## C<sub>3</sub>Ta<sub>2</sub>Zr (C2/m), C2/m ordering, 44% unlike pairs
PET-MAD-S 1.6 (machine-learned potential) results
configurational energy relative to the ordered C2/m structure containing 50% unlike pairs: -10.42 meV per atom

## CN<sub>2</sub>Zr<sub>3</sub> (C2/m), C2/m ordering, 56% unlike pairs
PET-OMat-S (machine-learned potential) results
configurational energy relative to the ordered C2/m structure containing 50% unlike pairs: -0.062 meV per atom

## Mg2ZnO3 (C2/m)
revTPSS results
remark: doubtful: it includes the strain energy of another functional's geometry
configurational energy relative to the ordered C2/m structure containing 50% unlike pairs: 3.773 meV per atom

## AlN<sub>3</sub>Sc<sub>2</sub> (C2/m), C2/m ordering, 44% unlike pairs
GGA-PBE results
configurational energy relative to the ordered C2/m structure containing 50% unlike pairs: -25.21 meV per atom